Q: What does AMSET, without screening, in r²SCAN with spin-orbit coupling give for stannite-type Cu2CdSiTe4 (temperature: 600, carriers: electrons, doping: 19)?
A: The Seebeck coefficient with 10¹⁹ electrons per cm³ at 600 K by AMSET is -282 μV/K.